{"formula": "FeTi2O5", "sg": "Cmcm", "case": "neutral O interstitial, 48-atom cell", "xc": "DFT (r2SCAN)", "maximum host-atom displacement [Å]": 0.919}
{"formula": "IrAsTe", "sg": "P21/c", "case": "neutral Ir interstitial, 24-atom cell", "xc": "DFT (r2SCAN)", "maximum host-atom displacement [Å]": 0.347}
{"formula": "hexagonal Sc10Ga3Sb3", "sg": "No. 189", "case": "neutral native Sb interstitial, 32 atoms/cell", "xc": "DFT (r2SCAN)", "maximum host-atom displacement [Å]": 3.495}
{"formula": "monoclinic W3GaAl3Ge2", "sg": "No. 5", "case": "neutral interstitial C atom, 27 atoms/cell", "xc": "DFT (r2SCAN)", "maximum host-atom displacement [Å]": 0.169}
{"formula": "SrCaY4S8", "sg": "R3m", "case": "neutral O interstitial, 28-atom cell", "xc": "DFT (r2SCAN)", "maximum host-atom displacement [Å]": 1.613}
{"formula": "orthorhombic Nb2RuPd5", "sg": "No. 55", "case": "neutral interstitial N atom, 32 atoms/cell", "xc": "DFT (r2SCAN)", "maximum host-atom displacement [Å]": 0.283}
{"formula": "cubic Cs2ScAgF6", "sg": "No. 225", "case": "neutral native Ag interstitial, 40 atoms/cell", "xc": "DFT (r2SCAN)", "maximum host-atom displacement [Å]": 1.261}
{"formula": "hexagonal SnGe", "sg": "No. 187", "case": "neutral interstitial Cu atom, 36 atoms/cell", "xc": "DFT (r2SCAN)", "maximum host-atom displacement [Å]": 0.137}
{"formula": "monoclinic Sr2CaNbO6", "sg": "No. 14", "case": "neutral O-site vacancy (site 1 of 3), 40 atoms/cell", "xc": "DFT (r2SCAN)", "maximum host-atom displacement [Å]": 0.414}
{"formula": "Fr3LuF6", "sg": "I4/m", "case": "neutral Lu interstitial, 30-atom cell", "xc": "DFT (PBEsol)", "maximum host-atom displacement [Å]": 1.304}
{"formula": "rhombohedral Na3LaCl6", "sg": "No. 148", "case": "neutral native Na interstitial, 30 atoms/cell", "xc": "DFT (r2SCAN)", "maximum host-atom displacement [Å]": 2.495}
{"formula": "tetragonal Cd4SSeTe2", "sg": "No. 115", "case": "neutral interstitial H atom, 32 atoms/cell", "xc": "DFT (r2SCAN)", "maximum host-atom displacement [Å]": 0.884}
{"formula": "tetragonal Ga4PAs2Sb", "sg": "No. 111", "case": "neutral interstitial O atom, 32 atoms/cell", "xc": "hybrid DFT (HSE06)", "maximum host-atom displacement [Å]": 0.533}
{"formula": "Pt3Pd3GeSi2", "sg": "P3", "case": "neutral O interstitial, 27-atom cell", "xc": "DFT (r2SCAN)", "maximum host-atom displacement [Å]": 0.547}
{"formula": "tetragonal Y2PdGa7", "sg": "No. 99", "case": "neutral interstitial H atom, 30 atoms/cell", "xc": "DFT (r2SCAN)", "maximum host-atom displacement [Å]": 0.162}
{"formula": "orthorhombic CsGaH4", "sg": "No. 62", "case": "neutral native Cs interstitial, 48 atoms/cell", "xc": "DFT (r2SCAN)", "maximum host-atom displacement [Å]": 1.581}
{"formula": "NbRh5Si", "sg": "P4/mmm", "case": "neutral N interstitial, 28-atom cell", "xc": "DFT (r2SCAN)", "maximum host-atom displacement [Å]": 0.133}
{"formula": "orthorhombic BiVO4 (bismuth orthovanadate)", "sg": "No. 52", "case": "neutral native O interstitial, 48 atoms/cell", "xc": "hybrid DFT (HSE06)", "maximum host-atom displacement [Å]": 0.890}
{"formula": "ZrPt2Si2", "sg": "P4/nmm", "case": "neutral Si interstitial, 40-atom cell", "xc": "DFT (PBEsol)", "maximum host-atom displacement [Å]": 1.518}
{"formula": "triclinic RaGa2SiSe6", "sg": "No. 1", "case": "neutral native Se interstitial, 30 atoms/cell", "xc": "hybrid DFT (HSE06)", "maximum host-atom displacement [Å]": 0.878}
{"formula": "Mo2S3Te", "sg": "P2/m", "case": "neutral H interstitial, 24-atom cell", "xc": "r2SCAN+D3(BJ)", "maximum host-atom displacement [Å]": 0.053}
{"formula": "orthorhombic SnZnSe2", "sg": "No. 59", "case": "neutral interstitial H atom, 32 atoms/cell", "xc": "DFT (r2SCAN)", "maximum host-atom displacement [Å]": 0.438}
{"formula": "Sc5Sn2Sb", "sg": "I4/mcm", "case": "neutral H interstitial, 32-atom cell", "xc": "DFT (r2SCAN)", "maximum host-atom displacement [Å]": 0.015}
{"formula": "Yb7Au3", "sg": "P63mc", "case": "neutral Yb interstitial, 40-atom cell", "xc": "DFT (r2SCAN)", "maximum host-atom displacement [Å]": 0.662}
{"formula": "Cs2ZnSi", "sg": "Cmcm", "case": "neutral Cu interstitial, 32-atom cell", "xc": "DFT (r2SCAN)", "maximum host-atom displacement [Å]": 1.247}
{"formula": "Mg7TiH16", "sg": "Fm-3m", "case": "neutral Mg interstitial, 24-atom cell", "xc": "DFT (r2SCAN)", "maximum host-atom displacement [Å]": 0.259}
{"formula": "rhombohedral Ca2SnBiO6", "sg": "No. 146", "case": "neutral interstitial H atom, 30 atoms/cell", "xc": "DFT (r2SCAN)", "maximum host-atom displacement [Å]": 0.355}
{"formula": "La8Ge5Sb", "sg": "I-4", "case": "neutral La interstitial, 28-atom cell", "xc": "DFT (r2SCAN)", "maximum host-atom displacement [Å]": 0.379}
{"formula": "monoclinic Y2FeC2", "sg": "No. 12", "case": "neutral C-site vacancy (next to 1 Fe), 30 atoms/cell", "xc": "DFT (r2SCAN)", "maximum host-atom displacement [Å]": 0.213}
{"formula": "orthorhombic FeSb4", "sg": "No. 20", "case": "neutral interstitial N atom, 30 atoms/cell", "xc": "DFT (r2SCAN)", "maximum host-atom displacement [Å]": 0.425}
{"formula": "tetragonal La2AuGe", "sg": "No. 123", "case": "neutral native Au interstitial, 32 atoms/cell", "xc": "DFT (PBEsol)", "maximum host-atom displacement [Å]": 1.108}
{"formula": "trigonal LaYGa2Al2", "sg": "No. 164", "case": "neutral native La interstitial, 24 atoms/cell", "xc": "DFT (r2SCAN)", "maximum host-atom displacement [Å]": 0.770}